{"formula": "bare Ir(111) slab", "case": "surface Ir atom (bonded to 9 Ir, and to C of the adsorbate; 0.2 Å above the adsorbate-free surface's top heavy atom; one of 2 alike) beside intact adsorbed aniline, θ = 0.98 nm⁻²", "xc": "RPBE ΔSCF on r2SCAN+rVV10 geometries", "remark": "its lab check passed, but had no case like this", "core-level Ir 4f7/2 binding energy (from the Fermi level, calibrated to one measured line) [eV]": 60.42, "core-level Ir 4f7/2 binding-energy shift (relative to the substrate's own line) [eV]": -0.39}